Calculated properties

Formula & Case & Theory & Remark & Result \\
\hline
tetragonal P42/nmc phase of HfO$_{2}$ with La (12.5% of cation sites) and Ge (6.25% of cation sites), charge-balanced by vacancies on 3.12% of the O sublattice & fully relaxed Hf$_{26}$La$_{4}$Ge$_{2}$O$_{62}$ supercell, one special quasi-random structure & r²SCAN+rVV10 & the tetragonal cell is distorted, and is tetragonal only on average & mean Bader charge of La 2.15 e; mean Bader charge of Hf 2.72 e; mean Bader charge of Ge 2.50 e; mean Bader charge of O -1.36 e \\
polar orthorhombic (Pca21) Hf0.5Zr0.5O2 with La on 6.25% of the cation sites and compensating vacancies on 1.56% of the O sites & clamped to the polar phase's (111) plane at +3% biaxial strain, in its own lowest orientation, one quasi-random Hf15Zr15La2O63 cell & r²SCAN+rVV10 & - & mean Bader charge of La 2.15 e; mean Bader charge of Hf 2.73 e; mean Bader charge of Zr 2.68 e; mean Bader charge of O -1.36 e \\
P21/c ZrO$_{2}$ co-doped with 12.5% La and 6.25% Ce on the cation sublattice, charge-compensated by vacancies on 3.12% of O sites & fully relaxed Zr$_{26}$La$_{4}$Ce$_{2}$O$_{62}$ supercell, one special quasi-random structure & r²SCAN+rVV10 & - & mean Bader charge of La 2.15 e; mean Bader charge of Zr 2.67 e; mean Bader charge of Ce 2.39 e; mean Bader charge of O -1.34 e \\
polar orthorhombic (Pca21) ZrO2 with La on 6.25% of the cation sites and compensating vacancies on 1.56% of the O sites & (001) film at +2% biaxial strain, one quasi-random Zr30La2O63 cell & r²SCAN+rVV10 & - & mean Bader charge of La 2.15 e; mean Bader charge of Zr 2.68 e; mean Bader charge of O -1.35 e \\
P21/c Hf$_{0.5}$Zr$_{0.5}$O$_{2}$ co-doped with 12.5% La and 6.25% Ti on the cation sublattice, charge-compensated by vacancies on 3.12% of O sites & fully relaxed Hf$_{13}$Zr$_{13}$La$_{4}$Ti$_{2}$O$_{62}$ supercell, one special quasi-random structure & r²SCAN+rVV10 & - & mean Bader charge of La 2.15 e; mean Bader charge of Hf 2.71 e; mean Bader charge of Zr 2.67 e; mean Bader charge of Ti 2.33 e; mean Bader charge of O -1.34 e \\
polar orthorhombic (Pca21) HfO2 with La on 18.8% of the cation sites and compensating vacancies on 4.69% of the O sites & stress-free, one quasi-random Hf26La6O61 cell & r²SCAN+rVV10 & the polar phase is strongly distorted & mean Bader charge of La 2.15 e; mean Bader charge of Hf 2.71 e; mean Bader charge of O -1.37 e \\
lanthanum-doped Hf$_{0.5}$Zr$_{0.5}$O$_{2}$, monoclinic P21/c polymorph, 12.5% cation-site substitution, 3.12% of O sites vacant as compensation & fully relaxed Hf$_{14}$Zr$_{14}$La$_{4}$O$_{62}$ supercell, one special quasi-random structure & r²SCAN+rVV10 & - & mean Bader charge of La 2.15 e; mean Bader charge of Hf 2.71 e; mean Bader charge of Zr 2.67 e; mean Bader charge of O -1.35 e \\
cation-codoped polar orthorhombic Hf$_{0.5}$Zr$_{0.5}$O$_{2}$ containing La (6.25% of cation sites) and Ta (6.25% of cation sites) & (001) film, ε$_{xx}$ = ε$_{yy}$ = 0%, single SQS cell (Hf$_{14}$Zr$_{14}$La$_{2}$Ta$_{2}$O$_{64}$) & r²SCAN+rVV10 & - & mean Bader charge of La 2.15 e; mean Bader charge of Hf 2.73 e; mean Bader charge of Zr 2.69 e; mean Bader charge of Ta 3.03 e; mean Bader charge of O -1.35 e \\
tetragonal HfO$_{2}$:La,Nb (P42/nmc, 6.25% La and 6.25% Nb relative to all cations) & coherent with the (001) plane of the polar phase at 0% biaxial strain, in its own most stable orientation, one SQS supercell (Hf$_{28}$La$_{2}$Nb$_{2}$O$_{64}$) & r²SCAN+rVV10 & the tetragonal cell is distorted, and is tetragonal only on average & mean Bader charge of La 2.16 e; mean Bader charge of Hf 2.74 e; mean Bader charge of Nb 2.85 e; mean Bader charge of O -1.35 e \\
Pca2₁ HfO$_{2}$ with 6.25% La on cation sites, compensated by vacancies on 1.56% of O sites & (001) film, ε$_{xx}$ = ε$_{yy}$ = -2%, single SQS cell (Hf$_{30}$La$_{2}$O$_{63}$) & r²SCAN+rVV10 & - & mean Bader charge of La 2.13 e; mean Bader charge of Hf 2.72 e; mean Bader charge of O -1.36 e \\
cation-codoped polar orthorhombic ZrO$_{2}$ containing La (3.12% of cation sites) and Nb (3.12% of cation sites) & fully relaxed Zr$_{30}$LaNbO$_{64}$ supercell, one special quasi-random structure & r²SCAN+rVV10 & - & mean Bader charge of La 2.15 e; mean Bader charge of Zr 2.69 e; mean Bader charge of Nb 2.87 e; mean Bader charge of O -1.34 e \\
t-ZrO$_{2}$:La (P42/nmc) with 18.8% La on the cation sublattice and 4.69% charge-compensating V_O on the O sublattice & fully relaxed Zr$_{26}$La$_{6}$O$_{61}$ supercell, one special quasi-random structure & r²SCAN+rVV10 & the tetragonal cell is distorted, and is tetragonal only on average; nearer to cubic than to tetragonal & mean Bader charge of La 2.16 e; mean Bader charge of Zr 2.68 e; mean Bader charge of O -1.35 e \\
P21/c HfO$_{2}$ co-doped with 6.25% La and 6.25% Al on the cation sublattice, charge-compensated by vacancies on 3.12% of O sites & fully relaxed Hf$_{28}$La$_{2}$Al$_{2}$O$_{62}$ supercell, one special quasi-random structure & r²SCAN+rVV10 & - & mean Bader charge of La 2.14 e; mean Bader charge of Hf 2.72 e; mean Bader charge of Al 2.59 e; mean Bader charge of O -1.38 e \\
polar ZrO$_{2}$ (Pca2_1, No. 29) with 12.5% overall cation-site La occupancy built up by successively filling adjacent cation layers parallel to the bc plane and 3.12% of the O positions left empty to compensate & supercell of Zr$_{28}$La$_{4}$O$_{62}$, σ$_{ij}$ = 0 for all components & r²SCAN+rVV10 & a more distorted form of the stress-free polar phase is lower & mean Bader charge of La 2.15 e; mean Bader charge of Zr 2.68 e; mean Bader charge of O -1.35 e \\
tetragonal P42/nmc ZrO$_{2}$ co-doped with La on 12.5% of cation sites and F on 6.25% of anion sites & fully relaxed Zr$_{28}$La$_{4}$O$_{60}$F$_{4}$ supercell, one special quasi-random structure & r²SCAN+rVV10 & the tetragonal cell is distorted, and is tetragonal only on average & mean Bader charge of La 2.17 e; mean Bader charge of Zr 2.69 e; mean Bader charge of F -0.81 e; mean Bader charge of O -1.35 e \\
P21/c ZrO$_{2}$ co-doped with 3.12% La on the cation sublattice and 1.56% F on the anion sublattice & fully relaxed Zr$_{31}$LaO$_{63}$F supercell, one special quasi-random structure & r²SCAN+rVV10 & - & mean Bader charge of La 2.16 e; mean Bader charge of Zr 2.68 e; mean Bader charge of O -1.34 e; mean Bader charge of F -0.81 e \\
tetragonal (P42/nmc) ZrO2 with La on 6.25% of the cation sites, Y on 6.25% of the cation sites and compensating vacancies on 3.12% of the O sites & stress-free, one quasi-random Zr28La2Y2O62 cell & r²SCAN+rVV10 & - & mean Bader charge of La 2.15 e; mean Bader charge of Zr 2.69 e; mean Bader charge of Y 2.26 e; mean Bader charge of O -1.36 e \\
polar o-phase HfO$_{2}$ (Pca2_1) doped with La on 6.25% of cation sites, with 1.56% of the O sites vacant for charge compensation and a further 1.56% vacant uncompensated & fully relaxed Hf$_{30}$La$_{2}$O$_{62}$ supercell, one special quasi-random structure & r²SCAN+rVV10 & - & mean Bader charge of La 2.04 e; mean Bader charge of Hf 2.69 e; mean Bader charge of O -1.37 e \\
tetragonal (P42/nmc) ZrO2 with La on 6.25% of the cation sites, Ti on 3.12% of the cation sites and compensating vacancies on 1.56% of the O sites & stress-free, one quasi-random Zr29La2TiO63 cell & r²SCAN+rVV10 & - & mean Bader charge of La 2.16 e; mean Bader charge of Zr 2.69 e; mean Bader charge of Ti 2.31 e; mean Bader charge of O -1.34 e \\
t-HfO$_{2}$:La (P42/nmc) with 12.5% La on the cation sublattice and 3.12% charge-compensating V_O on the O sublattice & fully relaxed Hf$_{28}$La$_{4}$O$_{62}$ supercell, one special quasi-random structure & r²SCAN+rVV10 & the tetragonal cell is distorted, and is tetragonal only on average; nearer to cubic than to tetragonal & mean Bader charge of La 2.15 e; mean Bader charge of Hf 2.73 e; mean Bader charge of O -1.37 e \\
P21/c HfO$_{2}$ co-doped with 3.12% La and 3.12% Al on the cation sublattice, charge-compensated by vacancies on 1.56% of O sites & fully relaxed Hf$_{30}$LaAlO$_{63}$ supercell, one special quasi-random structure & r²SCAN+rVV10 & - & mean Bader charge of La 2.13 e; mean Bader charge of Hf 2.72 e; mean Bader charge of Al 2.60 e; mean Bader charge of O -1.37 e \\
Pca2₁ Hf$_{0.5}$Zr$_{0.5}$O$_{2}$ with 12.5% La on cation sites, compensated by vacancies on 3.12% of O sites & (001) film, ε$_{xx}$ = ε$_{yy}$ = 0%, single SQS cell (Hf$_{14}$Zr$_{14}$La$_{4}$O$_{62}$) & r²SCAN+rVV10 & - & mean Bader charge of La 2.15 e; mean Bader charge of Hf 2.72 e; mean Bader charge of Zr 2.67 e; mean Bader charge of O -1.36 e \\